Calculated properties

According to r2SCAN meta-GGA, tetragonal BaPd4SbAs2 in P4/mmm, tetragonal has a magnitude of the Sb quadrupole coupling constant of 66.8 MHz, a highest zero-field quadrupole resonance frequency of the Sb nuclei of 20.0 MHz, an EFG Vzz (As) of 16.7 ×10²¹ V/m², an arsenic electric field gradient (EFG) asymmetry parameter of 0.00, a magnitude of the As quadrupole coupling constant of 125 MHz and a highest zero-field quadrupole resonance frequency of the As nuclei of 62.7 MHz.

According to r2SCAN meta-GGA, Hf2ZrGaN in Cmcm has an absorptive part of the interband relative permittivity at 0.5 eV of 34, an absorptive part of the interband relative permittivity at 0.75 eV of 23, an absorptive part of the interband relative permittivity at 1 eV of 20, an absorptive part of the interband relative permittivity at 1.25 eV of 14, an absorptive part of the interband relative permittivity at 1.5 eV of 15 and an absorptive part of the interband relative permittivity at 2 eV of 17.

At the r2SCAN meta-GGA level, tetragonal YAgZnGa2 in I-4m2, tetragonal shows a L* of 75, a CIELAB a* of 1, a yellowness (b*) of 3 and a CIELAB chroma C* of 3.

At the r2SCAN meta-GGA level, LaCu2Ge2 in P4/nmm shows a (ρλ)_max (worst transport axis) of 22.6 ×10⁻¹⁶ Ω m².

At the r2SCAN meta-GGA level, tetragonal Ti12NiZn3 in P4/mmm, tetragonal shows a net magnetization of 0.1 μB per atom.

At the r2SCAN meta-GGA level, HfCuAu in I4mm shows an average hafnium spin moment with its induced spin polarisation included of 0.30 μ_B.

At the r2SCAN meta-GGA level, Fe2Pd9Ag in P4/mmm shows a shear modulus μ of 58.4 GPa, an E of 158 GPa, a Poisson's ratio ν of 0.35, a calculated density of 11 g cm⁻³, a B of 174 GPa and an AU of 0.94.

At the r2SCAN meta-GGA level, tetragonal Ti2FeIr2AuAl2 in P-4m2, tetragonal shows an Au 5d electron count per atom (filled states) of 9.5, an occupied Au 5d band center relative to the Fermi level of -6.02 eV, an Al 3p electron count per atom (filled states) of 2.5 and an occupied Al 3p band center relative to the Fermi level of -4.14 eV.